{"compound": "SrCuSb2", "space_group": "P4/nmm, no. 129", "method": "PET-OMat-S (machine-learned potential)", "remark": "without LO-TO splitting", "ω_max(Γ) [1/cm]": 171}
{"compound": "Cu6SnO8", "space_group": "Fm-3m, no. 225", "method": "r2SCAN+D3(BJ)", "density of states within about 0.4 eV of the Fermi energy [states/eV per atom]": 0.430}
{"compound": "In2Se", "space_group": "C2/m, no. 12", "method": "BEEF-vdW", "density of states within about 0.2 eV of the Fermi energy [states/eV per atom]": 0.154}
{"compound": "post-aragonite CaCO3", "method": "RS-DDH", "computed minimum direct band gap [eV]": 7.804}
{"compound": "skippenite (Bi2Se2Te)", "space_group": "R-3m, no. 166", "system": "[0001] axis strained uniaxially by +2.4%", "method": "rVV10", "electron band mass [m0]": 0.11}
{"compound": "PbCrF6", "space_group": "I4/m, no. 87", "method": "MACE-MPA-0 (machine-learned potential)", "remark": "doubtful", "VRH shear modulus G [GPa]": 20.72, "VRH Young's modulus [GPa]": 51.16, "elastic stiffness coefficient c11 [GPa]": 59.08, "elastic stiffness coefficient c12 [GPa]": 38.47, "elastic stiffness coefficient c13 [GPa]": -1.12, "elastic stiffness coefficient c33 [GPa]": 98.49}
{"compound": "La3Pd4Cu4", "space_group": "Immm, no. 71", "method": "DFT (r2SCAN)", "atomic volume [Å^3/atom]": 19}
{"compound": "Cd2SeTe", "space_group": "P-4m2", "system": "+1% uniaxial strain along [100]", "method": "DFT (PBEsol)", "electron band mass [m0]": 0.04}
{"compound": "ordered Si0.5Sn0.5", "space_group": "I-4, no. 82", "method": "DFT (PBEsol)", "reciprocal of the direction-averaged inverse hole effective mass [m0]": 0.102}
{"compound": "delafossite YCuO2", "space_group": "R-3m", "system": "+1% biaxial strain in the (0001) plane", "method": "OFR2", "remark": "doubtful", "reciprocal of the direction-averaged inverse hole effective mass [m0]": 2.389}
{"compound": "C6H17PN2O5", "space_group": "P-1, no. 2", "method": "HSE06+D3", "electron band mass [m0]": 0.79}
{"compound": "GeBi2S4", "space_group": "I-4m2", "method": "DFT (r2SCAN)", "formation energy per atom [eV atom⁻¹]": -0.2}
{"compound": "LiRuBi2O6", "space_group": "R3, no. 146", "method": "SevenNet-l3i5 (machine-learned potential)", "remark": "not the ground state; without LO-TO splitting", "ω_max(Γ) [1/cm]": 576}
{"compound": "Ag2Zn5Al", "space_group": "I4/mmm, no. 139", "system": "I4/mmm starting geometry", "method": "DFT (r2SCAN)", "atomic volume [Å^3/atom]": 15}
{"compound": "Sn3SiS4Se4", "space_group": "P2/m", "system": "-0.75% biaxial strain in the (100) plane", "method": "mBJ", "reciprocal of the direction-averaged inverse hole effective mass [m0]": 0.539}
{"compound": "Hf3CoNi2Si3", "space_group": "P3m1", "system": "+3% uniaxial strain along [0001]", "method": "DFT (PBEsol)", "density of states within about 0.2 eV of the Fermi energy [states/eV per atom]": 0.653, "E_strain [meV atom⁻¹]": 5.970, "σ (uniaxial, tension positive) [GPa]": 3.772}
{"compound": "TaTiPt10", "space_group": "C2/m, no. 12", "method": "AM05", "density of states within about 0.4 eV of the Fermi energy [states/eV per atom]": 0.788}
{"compound": "ordered Hg0.25Mg0.75S0.75Te0.25", "space_group": "P3m1, no. 156", "method": "DFT (PBEsol)", "formation energy per atom [eV atom⁻¹]": -0.9}
{"compound": "FeNiAl2", "space_group": "P4/mmm, no. 123", "method": "DFT (LDA)", "density of states within about 0.2 eV of the Fermi energy [states/eV per atom]": 0.541, "⟨v_F⟩ [10⁵ m/s]": 3.243}
{"compound": "MnPt3O6", "space_group": "Cmmm, no. 65", "method": "r2SCAN+rVV10", "remark": "not the ground state", "atomic volume [Å^3/atom]": 11}
{"compound": "MnIn12", "space_group": "Im-3, no. 204", "system": "under an applied pressure of 1 GPa", "method": "vdW-DF-cx", "density of states within about 0.4 eV of the Fermi energy [states/eV per atom]": 0.514, "electron spin polarization in an energy window around E_F [%]": -18.96, "maximum local spin moment [μB]": 3.645}
{"compound": "Tl2MgBr2Cl2", "space_group": "I4/mmm, no. 139", "method": "r2SCAN+SOC", "reciprocal of the direction-averaged inverse hole effective mass [m0]": 0.827}
{"compound": "Ba2IrO4", "space_group": "I4/mmm", "system": "+1% biaxial strain in the (001) plane", "method": "PET-OMat-S (machine-learned potential)", "atomic volume [Å^3/atom]": 16}
{"compound": "CsVCl6", "space_group": "F-43m, no. 216", "method": "PET-OMat-S (machine-learned potential)", "VRH shear modulus G [GPa]": 1.28, "VRH Young's modulus [GPa]": 3.52, "elastic stiffness coefficient c11 [GPa]": 5.71, "elastic stiffness coefficient c12 [GPa]": 4.13, "elastic stiffness coefficient c44 [GPa]": 1.77, "ν (Hill average)": 0.374}